{"compound": "Y4Al4Ge3Si", "space_group": "Amm2", "method": "PET-MAD-S 1.6 (machine-learned potential)", "formation energy [eV per atom]": -0.72}
{"compound": "AgSbOTe", "space_group": "P3m1", "method": "PBE+D3(BJ)", "remark": "doubtful: it includes the strain energy of another functional's geometry", "formation energy [eV per atom]": -0.05}
{"compound": "Bi2GaInO6", "space_group": "P-6m2", "method": "SevenNet-0+D3(BJ) (machine-learned potential)", "formation energy [eV per atom]": -1.51}
{"compound": "Hf4S3Se3Te2", "space_group": "Pm", "method": "DFT-LDA", "remark": "doubtful: it includes the strain energy of another functional's geometry", "formation energy [eV per atom]": -1.32}
{"compound": "Ti3Sn3N8", "space_group": "P-6", "method": "PET-OMAD-S (machine-learned potential)", "formation energy [eV per atom]": -0.59}
{"compound": "WSi2", "space_group": "P6/mmm", "method": "GGA-PBE", "formation energy [eV per atom]": 0.33, "experiment": "WSi2 (tetragonal, I4/mmm): formation enthalpy = -22.4 kcal/mol"}
{"compound": "Zr2FeSe2S2", "space_group": "Cm", "method": "DFT-LDA", "remark": "doubtful: it includes the strain energy of another functional's geometry", "formation energy [eV per atom]": -1.31}
{"compound": "NaLaTa2O6", "space_group": "P4/mmm", "method": "GGA-PBEsol", "formation energy [eV per atom]": -2.85}